First-principles data

| crystal | symmetry | theory | remark | result | experiment |
|---|---|---|---|---|---|
| BaSrCa4P2Bi2 | I4mm, #107 | AK13 | - | direction-averaged optical dielectric constant 6.575; static refractive index n(0) averaged over directions 2.564 | - |
| tetragonal BTO | - | AK13 | - | direction-averaged optical dielectric constant 5.473; static refractive index n(0) averaged over directions 2.339; linear birefringence (e-ray index minus o-ray index) -0.188 | electronic permittivity = 5.76 (square of refractive index), refractive index = 2.365 (at 546 nm), size of the birefringence = 0.064 (single crystal, at 600 nm) |
| Mg5ZnS4Te2 | P3m1, #156 | PBEsol | doubtful | direction-averaged optical dielectric constant 5.163; static refractive index n(0) averaged over directions 2.272 | - |
| YMgAsO | P4/nmm | PBEsol | doubtful | direction-averaged optical dielectric constant 8.902; static refractive index n(0) averaged over directions 2.984 | - |